DFT results

Within MACE-MPA-0 (machine-learned potential), TaRu4Au in F-43m (remark: without LO-TO splitting) is found to have a highest Γ-point phonon frequency of 234 1/cm.
Zr2PtNi3Si4 in P-4m2 was studied in hybrid DFT (HSE06) (remark: without LO-TO splitting), where its highest Γ-point phonon frequency equals 455 1/cm.
Within hybrid DFT (HSE06), AgCu2AsSe4 in I-42m (remark: without LO-TO splitting) is found to have a highest Γ-point phonon frequency of 273 1/cm.
Within MACE-MPA-0 (machine-learned potential), AsLa2Te in P63/mmc, no. 194 (remark: without LO-TO splitting) is found to have a highest Γ-point phonon frequency of 152 1/cm.
As2NbSi2Zr in P4mm, no. 99 was studied in DFT (r2SCAN) (remark: without LO-TO splitting), where its highest Γ-point phonon frequency equals 365 1/cm.
Within PET-MAD-S 1.6 (machine-learned potential), Al2CaPo4 in I422, no. 97 (remark: without LO-TO splitting) is found to have a highest Γ-point phonon frequency of 323 1/cm.
Within MACE-MPA-0 (machine-learned potential), YVNi2Sn2 in R3m (remark: without LO-TO splitting) is found to have a highest Γ-point phonon frequency of 244 1/cm.
Within DFT (PBEsol), MgCd2ZnTe4 in Pmm2 (remark: without LO-TO splitting) is found to have a highest Γ-point phonon frequency of 251 1/cm.